cubic KNa2Sb in Fm-3m, at 1.5 GPa by PBE0@PBE → theoretical smallest direct gap 2.358 eV [measured: KNa2Sb (Fm-3m) at ambient pressure: band gap 1.0 eV]